## Cu7Co in Fm-3m
MACE-MPA-0 (machine-learned potential) results
remark: not the ground state
K0: 134 GPa

## Au5Ag in Cmmm, +0.5% uniaxial strain along [010]
HSE results
calculated electronic band gap: 0.00 eV

## orthorhombic Ba2Ni3S5 in Cmmm, No. 65
GGA-PBEsol results
remark: without LO-TO splitting
top zone-centre optical mode: 411 cm-1

## orthorhombic Mg2CdHgS2Se2 in Pmm2, No. 25, -1.5% biaxial strain in the (010) plane
GGA-PBEsol results
remark: doubtful
mean electronic dielectric constant ε∞: 6.281
orientationally averaged refractive index in the long-wavelength limit: 2.506